crystal, space group, theory, result
Ta12Sn3Bi, Pmmm, r2SCAN, N_5d(EF) of Ta in states/(eV·Ta atom) 1.13; N_5s(EF) of Sn in states/(eV·Sn atom) 0.017; N_5p(EF) of Sn in states/(eV·Sn atom) 0.16; N_6s(EF) of Bi in states/(eV·Bi atom) 0.012; N_6p(EF) of Bi in states/(eV·Bi atom) 0.093
W3Te4S2, P3m1, r²SCAN+rVV10, theoretical electronic band gap 0.00 eV
LaRuAl3, P6_3/mmc, r2SCAN, ε′(633 nm) 6.1; ε″(633 nm) 18
Nb3SiN, Cmcm, r2SCAN, R at λ = 450 nm 57 %; R at λ = 550 nm 56 %; R at λ = 633 nm 54 %; R at λ = 650 nm 55 %